{"formula": "amorphous SiO2 with 4.1 Si-CH3 groups/nm²", "case": "surface Si atom (bonded to 2 O and C, and to O of the adsorbate; 1.8 Å below the adsorbate-free surface's top heavy atom) beside reacted tBuCOOH (turned into C6H13O2 (with CH3 from the slab, on Si)), coverage 0.69 per nm²", "xc": "r2SCAN+rVV10", "remark": "one small patch, and a learned potential made the glass; other products may be lower", "bond length d(Si-O) [angstrom]": 1.64, "bond length d(Si-C) [angstrom]": 1.82, "silicon–oxygen bond distance to the adsorbate [angstrom]": 1.63}